DFT results

1. Eu(NH3)2Cl2 in C2/m, #12: r²SCAN+rVV10 electric field gradient Vzz at Eu -13.1 ×10²¹ V/m², EFG asymmetry parameter η at the Eu site 0.55, Eu NQCC (absolute value) 287 MHz, highest Eu NQR frequency 81.7 MHz, electric field gradient Vzz at N -7.11 ×10²¹ V/m², EFG asymmetry parameter η at the N site 0.04